Formula & Case & Method & Remark & Δz above the uppermost heavy atom of the adsorbate-free surface [angstrom] \\
\hline
clean Cu(100) surface & Cl atom (in Cl5Si2; bonded to Si, and to Cu of the surface; Cl-Si 2.17 Å, Cl-surface Cu 2.55 Å) of reacted Si2Cl6 (split into Cl5Si2 (on Cu) and Cl (on Cu)), adsorption density 0.99 nm⁻² & r2SCAN+rVV10 & other products may be lower & 2.6 \\
silanol-terminated SiO$_2$ (α-cristobalite, (101) face) with 4.9 single ≡Si–OH sites per nm² & C atom (in C12H21O5Ti; bonded to 3 C and Ti; C-C 1.38 to 1.52 Å, C-Ti 2.65 Å; one of 2 alike) of the adsorbed product of the step O-Ti(C5Me5)(OMe)2* + O3 → O-Ti(OMe)2(C5Me5O3)* (earlier: Ti(C5Me5)(OMe)3 binds at O-H and loses OMe as MeOH), adsorption density 0.61 nm⁻² & r2SCAN+rVV10 & the product may have lower forms & 3.1 \\
hydroxylated monoclinic HfO2(-111), with 2.3 terminal OH and 2.3 bridging OH per nm² & N atom (in C12H30N4W; bonded to 2 C and W, and to Hf of the surface; N-C 1.47 Å, N-W 2.14 Å, N-surface Hf 2.43 Å) of reacted W(NtBu)2(NMe2)2 (turned into C12H31N4OW (with OH from the slab, on Hf and O)), coverage 0.57 per nm² & r2SCAN+rVV10 & other products may be lower & 0.4 \\